## wurtzite BeO (P63mc), B on O's site, charge -3
PBEsol results
on-site IFC of B (softest axis): 25.5 eV/Å²
on-site force constant of B along the intermediate principal axis: 33.1 eV/Å²
B self-force constant along the stiffest principal axis: 33.2 eV/Å²